Simulation summary

When triclinic CuV2O6(100) surface (6.7-Å-thick slab) is calculated with r2SCAN+D3(BJ) (remark: doubtful), the magnetization M is 0.11 Bohr magnetons per atom. When LiSbTe2 [P-421m] is calculated with SevenNet-0 (machine-learned potential) (remark: doubtful: it relaxed to a cell whose proportions differ from the given one's by over 8%), the formation energy from the elements is -0.43 eV/atom. We ran DFT-r2SCAN on SnCdSe2 [P4/mmm, No. 123] and found that its lattice parameter along the a axis is 4.140 Å and its lattice constant c is 5.839 Å. When a neutral Si vacancy in chalcopyrite MgSiN2 [I-42d] (32-atom cell) is calculated with DFT-PBEsol, the mean outward relaxation of the nearest neighbours around the defect is 0.335 Å and the greatest distance moved by any host atom is 0.343 Å. We ran RPBE on arsenic incorporated on the silicon sublattice (As_{Si}) (next to 2 Si and 8 Ta) in Ta3WSi2 [C2, No. 5] (25% As doping) (remark: doubtful: the average over energy may be far from the value at the Fermi level itself, and can even change the other way) and found that its DOS near EF (about ±0.4 eV) is 0.637 states/eV per atom. We ran DFT-PBE on HfTaN2(11-20) surface [P-6m2, No. 187] (9.1-Å-thick slab) and found that its surface energy γ is 2.31 J m⁻². We ran DFT-PBE on ordered Si0.25Ge0.75(11-20) surface [R3m, No. 160] (H-terminated 6.0 Å slab) and found that its film thickness t between the outermost non-hydrogen atom centers is 3.991 Å and its shortest distance between non-H atoms is 2.412 Å. We ran DFT-PBEsol on a neutral La-on-Bi antisite in LaBiAl2O6 [I-42m] (40-atom cell) and found that its mean outward relaxation of the nearest neighbours around the defect is -0.002 Å and its greatest distance moved by any host atom is 0.034 Å.